Computed values

At the ωB97M-V/SMD//B3LYP-D4 level, F⁻-induced Si–O bond scission of Si(OH)F2-OH in water (3 additional explicit H₂O, etchant at 1 mol L⁻¹, alternative pathway (associative) rather than the lowest found) (remark: this method missed its lab check) shows a largest free energy barrier at 25 °C measured from the reactants or any preceding minimum of 91.8 kJ/mol.

At the ωB97M-V/SMD//B3LYP-D4 level, aqueous-phase Si–O bond breaking by H3PO4 in the Si(OH)3-OC2H5 cluster modelling deposited SiO2 (3 additional explicit H₂O, etchant at 1 mol L⁻¹, alternative pathway (associative) rather than the lowest found) (remark: this method missed its lab check) shows a largest free energy barrier at 25 °C measured from the reactants or any preceding minimum of 65.7 kJ/mol.

According to ωB97M-V/SMD//B3LYP-D4, acid hydrolysis of the Hf–N bond by aqueous H3O⁺ in the Hf(OH)3-NH2 cluster model of an oxidized hafnium nitride surface (3 extra explicit H2O, [etchant] = 1 M, hydrolysis pathway) (remark: this method missed its lab check; the metal has fewer neighbors than in many solids, so may react far more easily than its film; the metal may hold too few waters; ωB97M-V's barriers on metals are below measured ones) has a largest free energy barrier at 25 °C measured from the reactants or any preceding minimum of 42.9 kJ/mol and a per-bond log10 TST rate (rate in s⁻¹) for 1 M etchant at T = 25 °C of 5.3.

At the ωB97M-V/SMD//B3LYP-D4 level, the cleavage of the In–O bond by aqueous OH⁻ in the InCl2(H2O)-OIn(OH)2(H2O) cluster model of In2O3 (3 extra explicit H2O, [etchant] = 1 M, hydrolysis pathway) (remark: this method missed its lab check; the metal has fewer neighbors than in many solids, so may react far more easily than its film; the metal may hold too few waters; ωB97M-V's barriers on metals are below measured ones; forms with a further bridge, which can be much lower, were left out) shows a largest free energy barrier at 25 °C measured from the reactants or any preceding minimum of 28.8 kJ/mol and a per-bond log10 TST rate (rate in s⁻¹) for 1 M etchant at T = 25 °C of 7.7.

According to PBE0-D3(BJ)/SMD//B3LYP-D4, aqueous Si-N scission of Si(NH2)2(OH)-N(SiH3)2 (SiN cluster model) by 2 HF (extra explicit H2O: 3, etchant: 1 mol/L, preassociated, mechanism: associative, path: alternative to lowest found) (remark: this method missed its lab check; the vibrations don't confirm a saddle; ωB97M-V's Si-N barriers are far below those from measured etch rates) has a largest free energy barrier at 25 °C measured from the reactants or any preceding minimum of 80.1 kJ/mol.

According to ωB97M-V/SMD//B3LYP-D4, the cleavage of the Al–N bond by HF in water for the Al(NH2)2(NH3)-NHAl(NH2)2(NH3) cluster model of AlN (pathway with the entering group first bound to the metal, at 1 M etchant with 3 more explicit waters) (remark: this method missed its lab check; the metal has fewer neighbors than in many solids, so may react far more easily than its film; the metal may hold too few waters; ωB97M-V's barriers on metals are below measured ones; forms with a further bridge, which can be much lower, were left out) has a largest free energy barrier at 25 °C measured from the reactants or any preceding minimum of 45.7 kJ/mol and a per-bond log10 TST rate (rate in s⁻¹) for 1 M etchant at T = 25 °C of 4.8.

According to ωB97M-V/SMD//B3LYP-D4, the aqueous-phase reaction Si(CF3)(OH)2-OSiH3 + HF breaking the Si-O bond (cluster model of a low-k film or silane monolayer) (3 additional explicit H₂O, etchant at 1 mol L⁻¹, associative reaction path) (remark: this method missed its lab check) has a largest free energy barrier at 25 °C measured from the reactants or any preceding minimum of 29.2 kJ/mol, a per-bond log10 TST rate (rate in s⁻¹) for 1 M etchant at T = 25 °C of 7.7 and a per-bond log_10(k_TST/L mol⁻¹ s⁻¹) at 25 °C in the dilute limit of 7.7.

At the ωB97M-V/SMD//B3LYP-D4 level, Si-N cleavage by F⁻(aq) + NH4⁺(aq) in Si(NHSiH3)F2-NHSiH3 (SiN cluster model) (extra explicit H2O: 3, etchant: 1 mol/L, preassociated, mechanism: associative, path: alternative to lowest found) (remark: this method missed its lab check; ωB97M-V's Si-N barriers are far below those from measured etch rates) shows a largest free energy barrier at 25 °C measured from the reactants or any preceding minimum of 58.3 kJ/mol.

According to ωB97M-V/C-PCM//B3LYP-D4, the aqueous oxidation of the Si-Si bond of SiH-Si at a corner of a ten-atom cage cut from silicon and capped with H, as on a (111) face (a cluster model of silicon) by peracetic acid with HF (3 further explicit waters, etchant at 1 mol/L, its parts already together, an alternative to the lowest path found, one-step oxidation) (remark: this method missed its lab check) has a largest free energy barrier at 25 °C measured from the reactants or any preceding minimum of 137.0 kJ/mol.

According to PBE0-D3(BJ)/SMD//B3LYP-D4, the cleavage of the Si–Ge bond by aqueous OH⁻ in the Si(GeH3)(OH)2-GeH3 cluster model of SiGe (microsolvated with 1 extra H2O, 1 mol·L⁻¹ etchant, associative (via adduct)) (remark: this method missed its lab check; with so few waters the barrier may be far off; ωB97M-V's barriers for Ge and SiGe are far above those from measured etch rates) has a largest free energy barrier at 25 °C measured from the reactants or any preceding minimum of 57.3 kJ/mol and a per-bond log10 TST rate (rate in s⁻¹) for 1 M etchant at T = 25 °C of 2.7.

According to r2SCAN-D4/SMD//B3LYP-D4, the aqueous oxidation of the Si-C bond of Si(OH)2F-CH2SiH3 (a cluster model of SiC or SiCO) by peracetic acid (3 further explicit waters, etchant at 1 mol/L, an alternative to the lowest path found, multistep oxidation) (remark: this method missed its lab check) has a largest free energy barrier at 25 °C measured from the reactants or any preceding minimum of 91.9 kJ/mol.

At the ωB97M-V/SMD//B3LYP-D4 level, the cleavage of the Ge-H bond of GeH2(GeH3)-H (a cluster model of germanium) by HF2⁻ with NH4⁺ in aqueous solution (3 extra explicit H2O, [preassociated etchant] = 1 M, direct route, no adduct) (remark: this method missed its lab check; ωB97M-V's barriers for Ge and SiGe are far above those from measured etch rates) shows a largest free energy barrier at 25 °C measured from the reactants or any preceding minimum of 127.0 kJ/mol and a log10 of the per-bond transition state theory rate in s⁻¹ at 25 °C with 1 M preformed etchant complex of -9.5.

According to ωB97M-V/SMD//B3LYP-D4, Si–C bond oxidation by H2O2 in aqueous solution for the Si(OH)F2-CH3 cluster model of low-k organosilicate glass (multistep oxidation in 1 M etchant with 3 extra explicit solvent waters) (remark: this method missed its lab check; probably too high, as this functional overestimates saddles with a long O-O bond) has a largest free energy barrier at 25 °C measured from the reactants or any preceding minimum of 147.0 kJ/mol, a per-bond log10 TST rate (rate in s⁻¹) for 1 M etchant at T = 25 °C of -13.0 and a per-bond log_10(k_TST/L mol⁻¹ s⁻¹) at 25 °C in the dilute limit of -13.0.

According to PBE0-D3(BJ)/SMD//B3LYP-D4, the oxidation of the Si–H bond in the SiGe cluster model Si(GeH3)3–H by ClO⁻ in water (multistep oxidation in 1 M etchant with 3 extra explicit solvent waters) (remark: this method missed its lab check; only the oxidant's O transfer was searched, and its Cl transfer may be much faster) has a largest free energy barrier at 25 °C measured from the reactants or any preceding minimum of 79.1 kJ/mol and a per-bond log10 TST rate (rate in s⁻¹) for 1 M etchant at T = 25 °C of -1.1.

According to LC-ωPBE-D3(BJ)/SMD//B3LYP-D4, wet-chemical oxidation of the Si-Si bond in the silicon model cluster SiH3-SiH3 by aqueous H2O2 (explicit solvation by 6 further H2O, 1 mol/L etchant, a pathway other than the lowest identified, oxidation proceeding in one step) (remark: this method missed its lab check) has a largest free energy barrier at 25 °C measured from the reactants or any preceding minimum of 154.6 kJ/mol.

At the PBE0-D3(BJ)/SMD//B3LYP-D4 level, the cleavage of the Ge–Se bond by HCl in water for the GeH2(OH)-SeGeH3 cluster model of GeSe (direct reaction with 1 molar preassociated etchant, no adduct formed, 3 added explicit waters, not the lowest path identified) (remark: this method missed its lab check; the vibrations don't confirm a saddle) shows a largest free energy barrier at 25 °C measured from the reactants or any preceding minimum of 56.2 kJ/mol.